zinc-blende AlAs in F$\bar{4}$3m, Al$_\text{i}$, in the growth limit that most favours this defect
functional: r2SCAN with HSE06 band edges
defect formation energy E^f for a mid-gap Fermi level: 2.94 eV

SrTiIrO6 in P312
functional: r2SCAN+SOC
MCA constant: 5.95 MJ/m³
E$_{MCA}$: 4.6 meV per magnetic atom